crystal & symmetry & functional & enthalpy of formation [eV/atom] \\
\hline
PtPd2V & P4/mmm & DFT (r2SCAN) & -0.37 \\